First-principles data

Crystal & Symmetry & Case & Method & Result & expt. \\
\hline
hcp Co & P63/mmc & - & PET-OMat-S (machine-learned potential) & lowest zone-centre optic mode frequency (negative when imaginary) 154.3 cm^-1 & - \\
PbO$_{2}$ (lead oxide) & I4/m, No. 87 & - & HSE06 & lowest zone-centre optic mode frequency (negative when imaginary) 50.35 cm^-1 & - \\
intermetallic ScPdAu$_{4}$ & C2/m, No. 12 & - & PBEsol & lowest zone-centre optic mode frequency (negative when imaginary) 69.50 cm^-1; EPC constant λ 0.237; electron mean free path at room temperature 11.12 nm & - \\
intermetallic Sc$_{3}$Ni$_{2}$Cd & P4/mmm, No. 123 & - & BLYP & lowest zone-centre optic mode frequency (negative when imaginary) 76.74 cm^-1 & - \\
Mg$_{6}$ZnS$_{2}$Se$_{5}$ & R3m, No. 160 & - & PET-OMAD-S (machine-learned potential) & lowest zone-centre optic mode frequency (negative when imaginary) 23.63 cm^-1 & - \\
Cu$_{3}$In$_{3}$SiSe$_{8}$ & P$\bar{4}$, No. 81 & on the lattice of Cu3Ga3SiSe8 & r2SCAN & lowest zone-centre optic mode frequency (negative when imaginary) 43.56 cm^-1 & - \\
BeZn$_{4}$SeTe$_{4}$ & Imm2, No. 44 & +0.5% biaxial strain in the (100) plane & PBEsol & lowest zone-centre optic mode frequency (negative when imaginary) 44.18 cm^-1; mean electronic dielectric constant ε$_{∞}$ 8.469; direction-averaged n(0) 2.910 & - \\
intermetallic BaSr$_{2}$CaPt & P4/mmm, No. 123 & - & PBEsol & lowest zone-centre optic mode frequency (negative when imaginary) 36.84 cm^-1; basal-plane ρ$_{e}$-ph at room temperature 31.41 μΩ cm; c-axis electron-phonon resistivity at room temperature 21.35 μΩ cm; EPC constant λ 0.159; electron mean free path at room temperature 12.37 nm & - \\
CeCoGe$_{3}$ (cerium cobalt germanide) & I4mm, No. 107 & +1% uniaxial strain along [100] & r2SCAN & lowest zone-centre optic mode frequency (negative when imaginary) 101.3 cm^-1 & - \\
AuGePSe & R3m, No. 160 & - & PET-OMat-S (machine-learned potential) & lowest zone-centre optic mode frequency (negative when imaginary) 30.00 cm^-1 & - \\
KHSe & R3m, No. 160 & - & optPBE-vdW & lowest zone-centre optic mode frequency (negative when imaginary) 88.45 cm^-1 & - \\
wurtzite ZnO & P6$_{3}$mc, No. 186 & -0.5% uniaxial strain along [1-100] & r2SCAN & lowest zone-centre optic mode frequency (negative when imaginary) 91.26 cm^-1; average lattice thermal conductivity at room temperature 49.55 W/mK; 300 K lattice thermal conductivity (LTC) transverse to the c axis 47.75 W/mK; lattice thermal conductivity κ$_{L}$ along c at room temperature 53.16 W/mK; direction-averaged lattice contribution to the thermal conductivity at room temperature with every element isotopically pure 55.17 W/mK & unstrained ZnO (P63mc): thermal conductivity 0.6 W/(cm K), thermal conductivity 54 W/(m K) (single crystal, along c, 300 K); unstrained ZnO (wurtzite, P63mc): thermal conductivity 60 W/(m K) (in the basal plane) \\